Computed values

According to r2SCAN meta-GGA, a neutral S vacancy (site 2 of 4) in Cu4MnSi2S7 (space group P1) (28-atom cell) has a mean outward shift of the defect site's first shell of neighbours of -0.354 Å and a largest shift of a host atom of 1.109 Å.

According to HSE12s, the (001) face of MoV₂Ge₆ (space group C222, no. 21) (13.2 Å film) has a calculated band gap of 0.0 eV.

At the r²SCAN+SOC level, the (101̄0) face of W₂Nb (space group P3̄m1, no. 164) (7.8 Å film) shows a density of states within about 0.2 eV of the Fermi level of 0.857 states/eV per atom.

According to SevenNet-l3i5 (machine-learned potential), vanadium replacing Ta (site 1 of 2) in MoWTa₂S₈ (space group P3m1, no. 156) (1 in 6) (remark: doubtful: it includes the strain energy of another functional's geometry) has a substitution energy of 0.5 eV.

At the rev-vdW-DF2 level, a sheet of HfPt2S2Se4 (space group C2/m) (1 layer) shows an ionization energy of 5.5 eV.

According to r²SCAN+SOC, cubic Zr₂C has a formation energy of -0.8 eV/atom.

At the GW (G0W0@r²SCAN) level, As replacing Sb (site 1 of 3) in Al₂PSb (space group Cm, no. 8) (11.1% As) shows a calculated widest gap near the Fermi level of 1.521 eV and a calculated gap between filled and empty levels of 1.521 eV.

At the PBEsol+DMFT level, Cu₃YO₄ (space group Pm3̄n, no. 223) shows a largest lasting moment of a d shell in the paramagnet of 0.163 μB and a largest instantaneous moment of a d shell of 0.661 μB.